Calculated properties

| crystal | space group | case | functional | remark | result |
|---|---|---|---|---|---|
| gaseous SbH2Br⁺ | - | doublet, rearranged, cation of: bromodihydridoantimony | ωB97X-D3(BJ) | - | ω_1 (harmonic, 6 modes in ascending order) 171 cm⁻¹; ω_2 (harmonic, 6 modes in ascending order) 190 cm⁻¹; ω_3 (harmonic, 6 modes in ascending order) 475 cm⁻¹; ω_4 (harmonic, 6 modes in ascending order) 664 cm⁻¹; ω_5 (harmonic, 6 modes in ascending order) 2049 cm⁻¹; ω_6 (harmonic, 6 modes in ascending order) 2616 cm⁻¹ |
| a-InGaZnO (In:Ga:Zn = 1:3:2) | - | O atom (bonded to 1 In and 2 Ga; 3.12 Å from the defect) at an O vacancy (charge +2; the missing O was bonded to 2 In and 2 Zn; nearest metals In at 2.0 Å, In at 2.2 Å, Zn at 2.7 Å, Zn at 3.2 Å and Zn at 3.7 Å) | HSE06 on r2SCAN geometries | such values missed their lab check; a learned potential made the glass | ¹⁷O C_Q 4.92 MHz |
| a-In-Ga-Zn-O (In:Ga:Zn = 3:1:1) containing an H_i defect | - | sample #3, 168 atoms | DD-PBE0 | a learned potential made the glass; the activation energy is too high, to judge by measurements; corrected for the glass's own relaxation | long-range E_m from the lowest-energy site in the +1 charge state 1.43 eV |
| pristine W(110) | - | HfCl4 adsorbed on a full inhibitor layer of butanethiol (bound by BuSH → C4H9* + S* + ½ H2; 2.7 per nm²), 1.48 nm² supercell | transition-state theory on r2SCAN+rVV10 | not checked against measurements; with estimated vibrations | Arrhenius activation energy of molecular desorption at 250 °C 0.48 eV; log10(A_des / s⁻¹) for molecular desorption at 250 °C 16.5; log10 k_des (k_des in s⁻¹) for desorption of the intact molecule at 150 °C 10.7; log10 k_des (k_des in s⁻¹) for desorption of the intact molecule at 250 °C 11.8; log10 k_des (k_des in s⁻¹) for desorption of the intact molecule at 350 °C 12.5 |
| molybdenum in place of an tantalum atom in amorphous TaB₂ | - | average over sites | RPBE on r2SCAN geometries | not checked against measurements; a learned potential made the glass; sites were chosen for an easy hop of the host's atom | vacancy binding energy, E_b, with a neighbouring Ta vacancy (positive if attractive) -0.06 eV; barrier to jump into a neighbouring Ta vacancy 1.54 eV; ΔQ relative to Ta self-diffusion (ΔE_m − E_b, vacancy mechanism, E_b > 0 for attraction) -0.23 eV |
| gas-phase dissociation TiF4(thf) → TiF4 + THF | - | thf: tetrahydrofuran | PBE0-D3(BJ)//ωB97X-D3(BJ) | not checked against measurements | bond strength (BDE, 0 K) 0.67 eV |
| near-interfacial O_i defect in an a-HfO₂/a-SiO₂ stack | - | 2.2 Å into the amorphous SiO2 from interface 2, bonded to 1 O + 1 Si at charge 0, bonded to 1 Hf + 1 Si at charge -2 | HSE | one site in one model; includes a wider rearrangement of the stack; the defect moves or rebonds away from this site; not converged with the cell's size; this method missed its lab check | effective correlation energy U for defect charge q = -1 -0.73 eV |
| B11 ZrAg | P4/nmm, #129 | relaxed using the r2SCAN functional | r2SCAN + spin-orbit coupling + Boltzmann transport with a constant mean free path | not checked against measurements | transverse Lorentz-force magnetoresistance Δρ/ρ (mean over three axes, B × MFP = 100 T nm) 0.63 %; transverse Lorentz-force magnetoresistance Δρ/ρ (mean over three axes, B × MFP = 1000 T nm) 22 %; longitudinal orbital magnetoresistance Δρ/ρ at Bℓ = 100 T nm, averaged over three axes 0.24 %; longitudinal orbital magnetoresistance Δρ/ρ at Bℓ = 1000 T nm, averaged over three axes 9.4 % |
| Al(Me-amd)Cl₂ on the Al/Co-terminated CoAl(110) surface | - | Me-amd: N,N'-dimethylacetamidinate | rev-vdW-DF2 | - | adsorption-induced change in zero-point energy 0 eV; total net Bader charge summed over the adsorbate atoms -0.22 e; ΔΦ_ads at an area of 0.91 nm² per adsorbate -0.78 eV; highest unscaled harmonic adsorbate frequency ω_max 3054 cm⁻¹ |
| the aqueous equilibrium [Cu(C3H4N2)(H2O)3]⁺ ⇌ [Cu(C3H4N2)(OH)] + 2 H2O + H⁺ | - | ligand, in any protonation state: pyrazole | LC-ωPBE-D3(BJ)/SMD//B3LYP-D4 with no outer waters and a literature proton hydration energy | the same calculation in ωB97M-V/SMD missed its lab check; the method's mean absolute error on like measurements is 4.1 log units | ionisation constant pKa at 25 °C 5.8 |
| HBr on the (110) surface of molybdenum precovered with 5.3 bromine atoms per nm² | - | surface cell area 1.12 nm² | rev-vdW-DF2 | - | total net Bader charge summed over the adsorbate atoms 0.00 e; adsorption-induced work function change -0.22 eV; highest unscaled harmonic adsorbate frequency ω_max 2149 cm⁻¹ |
| gaseous SiHEt | - | name: ethylhydridosilicon | binary-encounter-Bethe (BEB) theory on Hartree-Fock orbitals with an ωB97M-V threshold | not checked against measurements | maximum of the total ionization cross section σ_ion(E) for electron collisions 9.75 Å²; electron energy at the ionization cross section maximum 64 eV |